Calculated properties

compound; symmetry; method; E_g (HSE06) [eV]
CaMnO2; R-3m, rhombohedral; hybrid DFT (HSE06); 3.91